Relaxed structures from a DFT study of TiO2 (P42/mnm); rutile-type structure, in shear on (110) along [001]

They can include metastable forms, forms that only their symmetry keeps from distorting, and reference structures, such as a clean host or a free molecule. Many lattices were held, and may come from another functional.

The crystal (TiO2), relaxed in r2SCAN with its shear strain held at 1.4% and its other strains free:
{"group": "C2/m", "cell": {"a": 6.502, "b": 6.501, "c": 2.952, "beta": 90.8}, "sites": [["O", "4h", 0, 0.1953, 0.5], ["O", "4i", 0.1953, 0.5, 0.0029], ["Ti", "2a", 0, 0, 0], ["Ti", "2d", 0, 0.5, 0.5]]}

The crystal (TiO2), relaxed in r2SCAN with its shear strain held at 3.5% and its other strains free:
{"group": "C2/m", "cell": {"a": 6.507, "b": 6.502, "c": 2.951, "beta": 92.0}, "sites": [["O", "4h", 0, 0.1954, 0.5], ["O", "4i", 0.1954, 0.5, 0.0071], ["Ti", "2a", 0, 0, 0], ["Ti", "2d", 0, 0.5, 0.5]]}

The crystal (TiO2), relaxed in r2SCAN with its shear strain held at 7% and its other strains free:
{"group": "C2/m", "cell": {"a": 6.529, "b": 6.51, "c": 2.946, "beta": 94.0}, "sites": [["O", "4h", 0, 0.1954, 0.5], ["O", "4i", 0.1956, 0.5, 0.0144], ["Ti", "2a", 0, 0, 0], ["Ti", "2d", 0, 0.5, 0.5]]}

The crystal (TiO2), relaxed in r2SCAN with its shear strain held at 10.5% and its other strains free:
{"group": "C2/m", "cell": {"a": 6.565, "b": 6.522, "c": 2.938, "beta": 95.97}, "sites": [["O", "4h", 0, 0.1955, 0.5], ["O", "4i", 0.1959, 0.5, 0.022], ["Ti", "2a", 0, 0, 0], ["Ti", "2d", 0, 0.5, 0.5]]}

The crystal (TiO2), relaxed in r2SCAN with its shear strain held at 14% and its other strains free:
{"group": "C2/m", "cell": {"a": 6.617, "b": 6.539, "c": 2.926, "beta": 97.91}, "sites": [["O", "4h", 0, 0.1956, 0.5], ["O", "4i", 0.1963, 0.5, 0.0305], ["Ti", "2a", 0, 0, 0], ["Ti", "2d", 0, 0.5, 0.5]]}

The crystal (TiO2), relaxed in r2SCAN with its shear strain held at 17.5% and its other strains free:
{"group": "C2/m", "cell": {"a": 6.684, "b": 6.56, "c": 2.91, "beta": 99.8}, "sites": [["O", "4h", 0, 0.1956, 0.5], ["O", "4i", 0.1964, 0.5, 0.0409], ["Ti", "2a", 0, 0, 0], ["Ti", "2d", 0, 0.5, 0.5]]}

The crystal (TiO2), relaxed in r2SCAN with its shear strain held at 21% and its other strains free:
{"group": "C2/m", "cell": {"a": 6.768, "b": 6.589, "c": 2.889, "beta": 101.64}, "sites": [["O", "4h", 0, 0.1956, 0.5], ["O", "4i", 0.1959, 0.5, 0.0537], ["Ti", "2a", 0, 0, 0], ["Ti", "2d", 0, 0.5, 0.5]]}

The crystal (TiO2), relaxed in r2SCAN with its shear strain held at 28% and its other strains free:
{"group": "C2/m", "cell": {"a": 6.989, "b": 6.655, "c": 2.843, "beta": 105.1}, "sites": [["O", "4h", 0, 0.1949, 0.5], ["O", "4i", 0.1928, 0.5, 0.09], ["Ti", "2a", 0, 0, 0], ["Ti", "2d", 0, 0.5, 0.5]]}

The crystal (TiO2), relaxed in r2SCAN with its shear strain held at 26.25% and its other strains free:
{"group": "C2/m", "cell": {"a": 6.928, "b": 6.639, "c": 2.854, "beta": 104.26}, "sites": [["O", "4h", 0, 0.1952, 0.5], ["O", "4i", 0.1938, 0.5, 0.0795], ["Ti", "2a", 0, 0, 0], ["Ti", "2d", 0, 0.5, 0.5]]}

The crystal (TiO2), relaxed in r2SCAN with its shear strain held at 24.5% and its other strains free:
{"group": "C2/m", "cell": {"a": 6.872, "b": 6.622, "c": 2.866, "beta": 103.4}, "sites": [["O", "4h", 0, 0.1953, 0.5], ["O", "4i", 0.1947, 0.5, 0.0699], ["Ti", "2a", 0, 0, 0], ["Ti", "2d", 0, 0.5, 0.5]]}

The crystal (TiO2), relaxed in PBEsol with its shear strain held at 1.4% and its other strains free:
{"group": "C2/m", "cell": {"a": 6.494, "b": 6.494, "c": 2.939, "beta": 90.8}, "sites": [["O", "4h", 0, 0.1955, 0.5], ["O", "4i", 0.1955, 0.5, 0.0031], ["Ti", "2a", 0, 0, 0], ["Ti", "2d", 0, 0.5, 0.5]]}

The crystal (TiO2), relaxed in PBEsol with its shear strain held at 3.5% and its other strains free:
{"group": "C2/m", "cell": {"a": 6.501, "b": 6.496, "c": 2.937, "beta": 92.0}, "sites": [["O", "4h", 0, 0.1956, 0.5], ["O", "4i", 0.1956, 0.5, 0.0078], ["Ti", "2a", 0, 0, 0], ["Ti", "2d", 0, 0.5, 0.5]]}

The crystal (TiO2), relaxed in PBEsol with its shear strain held at 7% and its other strains free:
{"group": "C2/m", "cell": {"a": 6.521, "b": 6.503, "c": 2.932, "beta": 94.0}, "sites": [["O", "4h", 0, 0.1956, 0.5], ["O", "4i", 0.1958, 0.5, 0.0157], ["Ti", "2a", 0, 0, 0], ["Ti", "2d", 0, 0.5, 0.5]]}

The crystal (TiO2), relaxed in PBEsol with its shear strain held at 10.5% and its other strains free:
{"group": "C2/m", "cell": {"a": 6.556, "b": 6.516, "c": 2.923, "beta": 95.97}, "sites": [["O", "4h", 0, 0.1957, 0.5], ["O", "4i", 0.1962, 0.5, 0.0239], ["Ti", "2a", 0, 0, 0], ["Ti", "2d", 0, 0.5, 0.5]]}

The crystal (TiO2), relaxed in PBEsol with its shear strain held at 14% and its other strains free:
{"group": "C2/m", "cell": {"a": 6.604, "b": 6.533, "c": 2.912, "beta": 97.91}, "sites": [["O", "4h", 0, 0.1959, 0.5], ["O", "4i", 0.1966, 0.5, 0.0331], ["Ti", "2a", 0, 0, 0], ["Ti", "2d", 0, 0.5, 0.5]]}

The crystal (TiO2), relaxed in PBEsol with its shear strain held at 17.5% and its other strains free:
{"group": "C2/m", "cell": {"a": 6.668, "b": 6.555, "c": 2.895, "beta": 99.81}, "sites": [["O", "4h", 0, 0.196, 0.5], ["O", "4i", 0.1967, 0.5, 0.0441], ["Ti", "2a", 0, 0, 0], ["Ti", "2d", 0, 0.5, 0.5]]}

The crystal (TiO2), relaxed in PBEsol with its shear strain held at 21% and its other strains free:
{"group": "C2/m", "cell": {"a": 6.75, "b": 6.585, "c": 2.875, "beta": 101.66}, "sites": [["O", "4h", 0, 0.196, 0.5], ["O", "4i", 0.1963, 0.5, 0.0577], ["Ti", "2a", 0, 0, 0], ["Ti", "2d", 0, 0.5, 0.5]]}

The crystal (TiO2), relaxed in PBEsol with its shear strain held at 28% and its other strains free:
{"group": "C2/m", "cell": {"a": 6.956, "b": 6.65, "c": 2.828, "beta": 105.15}, "sites": [["O", "4h", 0, 0.1958, 0.5], ["O", "4i", 0.1937, 0.5, 0.0949], ["Ti", "2a", 0, 0, 0], ["Ti", "2d", 0, 0.5, 0.5]]}

The crystal (TiO2), relaxed in PBEsol with its shear strain held at 26.25% and its other strains free:
{"group": "C2/m", "cell": {"a": 6.9, "b": 6.634, "c": 2.839, "beta": 104.3}, "sites": [["O", "4h", 0, 0.1959, 0.5], ["O", "4i", 0.1946, 0.5, 0.0844], ["Ti", "2a", 0, 0, 0], ["Ti", "2d", 0, 0.5, 0.5]]}

The crystal (TiO2), relaxed in PBEsol with its shear strain held at 24.5% and its other strains free:
{"group": "C2/m", "cell": {"a": 6.847, "b": 6.618, "c": 2.851, "beta": 103.44}, "sites": [["O", "4h", 0, 0.1959, 0.5], ["O", "4i", 0.1953, 0.5, 0.0745], ["Ti", "2a", 0, 0, 0], ["Ti", "2d", 0, 0.5, 0.5]]}

The crystal (TiO2), relaxed in RPBE with its shear strain held at 1.4% and its other strains free:
{"group": "C2/m", "cell": {"a": 6.629, "b": 6.629, "c": 2.979, "beta": 90.8}, "sites": [["O", "4h", 0, 0.194, 0.5], ["O", "4i", 0.194, 0.5, 0.0026], ["Ti", "2a", 0, 0, 0], ["Ti", "2d", 0, 0.5, 0.5]]}

The crystal (TiO2), relaxed in RPBE with its shear strain held at 3.5% and its other strains free:
{"group": "C2/m", "cell": {"a": 6.636, "b": 6.631, "c": 2.977, "beta": 92.0}, "sites": [["O", "4h", 0, 0.1941, 0.5], ["O", "4i", 0.1941, 0.5, 0.0067], ["Ti", "2a", 0, 0, 0], ["Ti", "2d", 0, 0.5, 0.5]]}

The crystal (TiO2), relaxed in RPBE with its shear strain held at 7% and its other strains free:
{"group": "C2/m", "cell": {"a": 6.66, "b": 6.638, "c": 2.972, "beta": 94.0}, "sites": [["O", "4h", 0, 0.1941, 0.5], ["O", "4i", 0.1943, 0.5, 0.0136], ["Ti", "2a", 0, 0, 0], ["Ti", "2d", 0, 0.5, 0.5]]}

The crystal (TiO2), relaxed in RPBE with its shear strain held at 10.5% and its other strains free:
{"group": "C2/m", "cell": {"a": 6.7, "b": 6.651, "c": 2.964, "beta": 95.96}, "sites": [["O", "4h", 0, 0.194, 0.5], ["O", "4i", 0.1944, 0.5, 0.0211], ["Ti", "2a", 0, 0, 0], ["Ti", "2d", 0, 0.5, 0.5]]}

The crystal (TiO2), relaxed in RPBE with its shear strain held at 14% and its other strains free:
{"group": "C2/m", "cell": {"a": 6.758, "b": 6.67, "c": 2.952, "beta": 97.89}, "sites": [["O", "4h", 0, 0.1939, 0.5], ["O", "4i", 0.1945, 0.5, 0.0293], ["Ti", "2a", 0, 0, 0], ["Ti", "2d", 0, 0.5, 0.5]]}

The crystal (TiO2), relaxed in RPBE with its shear strain held at 17.5% and its other strains free:
{"group": "C2/m", "cell": {"a": 6.833, "b": 6.694, "c": 2.937, "beta": 99.77}, "sites": [["O", "4h", 0, 0.1938, 0.5], ["O", "4i", 0.1942, 0.5, 0.0397], ["Ti", "2a", 0, 0, 0], ["Ti", "2d", 0, 0.5, 0.5]]}

The crystal (TiO2), relaxed in RPBE with its shear strain held at 21% and its other strains free:
{"group": "C2/m", "cell": {"a": 6.932, "b": 6.726, "c": 2.916, "beta": 101.58}, "sites": [["O", "4h", 0, 0.1934, 0.5], ["O", "4i", 0.1932, 0.5, 0.0531], ["Ti", "2a", 0, 0, 0], ["Ti", "2d", 0, 0.5, 0.5]]}

The crystal (TiO2), relaxed in RPBE with its shear strain held at 24.5% and its other strains free:
{"group": "C2/m", "cell": {"a": 7.056, "b": 6.764, "c": 2.892, "beta": 103.31}, "sites": [["O", "4h", 0, 0.1926, 0.5], ["O", "4i", 0.1911, 0.5, 0.0704], ["Ti", "2a", 0, 0, 0], ["Ti", "2d", 0, 0.5, 0.5]]}

The crystal (TiO2), relaxed in RPBE with its shear strain held at 28% and its other strains free:
{"group": "C2/m", "cell": {"a": 7.208, "b": 6.8, "c": 2.871, "beta": 104.92}, "sites": [["O", "4h", 0, 0.1916, 0.5], ["O", "4i", 0.1879, 0.5, 0.091], ["Ti", "2a", 0, 0, 0], ["Ti", "2d", 0, 0.5, 0.5]]}

The crystal (TiO2), relaxed in RPBE with its shear strain held at 26.25% and its other strains free:
{"group": "C2/m", "cell": {"a": 7.13, "b": 6.782, "c": 2.881, "beta": 104.12}, "sites": [["O", "4h", 0, 0.1922, 0.5], ["O", "4i", 0.1895, 0.5, 0.0805], ["Ti", "2a", 0, 0, 0], ["Ti", "2d", 0, 0.5, 0.5]]}

The crystal (TiO2), relaxed in RPBE with its shear strain held at 25.38% and its other strains free:
{"group": "C2/m", "cell": {"a": 7.093, "b": 6.774, "c": 2.886, "beta": 103.72}, "sites": [["O", "4h", 0, 0.1924, 0.5], ["O", "4i", 0.1903, 0.5, 0.0755], ["Ti", "2a", 0, 0, 0], ["Ti", "2d", 0, 0.5, 0.5]]}

The crystal (TiO2), relaxed in RPBE with its shear strain held at 22.88% and its other strains free:
{"group": "C2/m", "cell": {"a": 6.998, "b": 6.746, "c": 2.903, "beta": 102.52}, "sites": [["O", "4h", 0, 0.193, 0.5], ["O", "4i", 0.1921, 0.5, 0.0619], ["Ti", "2a", 0, 0, 0], ["Ti", "2d", 0, 0.5, 0.5]]}
